When Ga4InSb5(100) surface (I-4) (9.8 Å thin film) is calculated with HISS+SOC, the electron affinity is 3.94 eV.
We ran r2SCAN on Zn3BeTe4(100) surface (I-42m) (6.0 Å thin film) and found that its electron affinity is 4.51 eV.
When CrSbS3(001) surface (Pnma) (18.8 Å thin film) is calculated with LDA, the electron affinity is 4.40 eV.
When SnSr2(001) surface (Pnma) (5.0 Å thin film) is calculated with r2SCAN, the electron affinity is 1.83 eV.
When CuNaC2(110) surface (P4/mmm) (13.1 Å thin film) is calculated with r2SCAN, the electron affinity is 3.96 eV.
When CuCsSe(100) surface (Cmcm) (10.9 Å thin film) is calculated with PBEsol, the electron affinity is 1.41 eV.
We ran TASK on Al2InAsSb2(010) surface (Imm2) (12.9 Å thin film) and found that its electron affinity is 3.71 eV.
We ran HSE06 on a sheet of PtSn2Se6 (R-3) (layer count 2) and found that its electron affinity is 4.57 eV.
We ran r2SCAN+rVV10 on AlGa2BAs4(010) surface (Cm) (5.7 Å thin film) and found that its electron affinity is 5.11 eV.
When the (010) surface of Ga2AlP2Sb (Cm) (8.0 Å film) is calculated with PBEsol+D3(BJ), the electron affinity is 4.18 eV.
We ran HSE06 on the (010) surface of Sr2ZrO4 (Pbam) (15.3 Å film) and found that its electron affinity is 1.03 eV.
When SnGeTe2(010) surface (Cm) (10.7 Å thin film) is calculated with r2SCAN, the electron affinity is 4.12 eV.
We ran r2SCAN on CoCeGeH(101) surface (P4/nmm) (10.4 Å thin film) and found that its electron affinity is 4.03 eV.
We ran HSE12s on NbScO4(110) surface (C2/m) (11.1 Å thin film) and found that its electron affinity is 2.92 eV.
When a (010) film of Ga2PAs (~14 Å slab cut parallel to {11-20} of the hexagonal parent structure, with N occupying the outermost As sites) is calculated with HISS, the electron affinity is 3.91 eV.
We ran HSE06 on a sheet of SnZrHfSe6 and found that its electron affinity is 5.61 eV.